Calculated properties

When HfNiPtPd (Pmmm) is calculated with HSE06, the density of states within about 0.2 eV of the Fermi level is 0.111 states/eV per atom. When Mg6ZnO7 (Immm) is calculated with PBEsol, the bulk modulus is 165 GPa. When BaMg2Au2 (I4/mmm) is calculated with PBEsol, the volume is 24.5 Å³/atom. We ran r2SCAN+D3(BJ) on Hf2SnS4Se2 (Cm) and found that its formation energy is -1.31 eV/atom. We ran PBEsol+SOC on ZrIrCoAl (F-43m) (+2.4% biaxial strain in the (001) plane, other dimensions held) and found that its density of states within about 0.2 eV of the Fermi level is 0.361 states/eV per atom, its largest spin moment on one atom is 1.000 μB and its largest orbital moment on one atom, in size is 0.022 μB. We ran PBEsol on KBiIn2I5Cl (P1) and found that its theoretical band gap is 1.83 eV. We ran r2SCAN on MgHg6Te7 (R3m) (-0.8% uniaxial strain along [0001]) and found that its energy relative to the unstrained cell is 0.372 meV/atom and its uniaxial stress, positive in tension is -0.412 GPa. We ran optB88-vdW on CdAlSbSe (R3m) (-3% biaxial strain in the (0001) plane, other dimensions held) and found that its theoretical smallest direct gap is 0.504 eV. We ran GLLB-SC on PNO (I212121) (-1% biaxial strain in the (010) plane) and found that its theoretical smallest direct gap is 8.852 eV. We ran r2SCAN on LuAuSSe (R-3m) (on the lattice of LuAgSSe) and found that its theoretical smallest direct gap is 1.390 eV. When Cs3TeO4H (P-43m) is calculated with MACE-MPA-0 (machine-learned potential), the lowest optical phonon at the zone centre (negative if imaginary) is 12.71 cm⁻¹. We ran LDA on K2Cd2OSe2 (C2/m) and found that its volume is 23.6 Å³/atom. When rock-salt zirconium(III) nitride (+1.5% biaxial strain in the (111) plane) is calculated with PBEsol, the resistivity times mean free path, ρλ (in the basal plane) is 6.711 10⁻¹⁶ Ω m², the resistivity times mean free path, ρλ (along c) is 6.739 10⁻¹⁶ Ω m², the energy relative to the unstrained cell is 6.795 meV/atom and the mean in-plane stress, positive in tension is 6.258 GPa. We ran rVV10 on W4S3Se5 (P3m1) (+2.4% biaxial strain in the (0001) plane) and found that its volume is 21.0 Å³/atom. When Al3BN2P2 (P-4m2) (+2.4% biaxial strain in the (001) plane) is calculated with HSE06, the strain normal to the (001) plane is -2.625 %. When MgZn2Se3 (P-3m1) is calculated with HSE06, the theoretical band gap is 0.64 eV.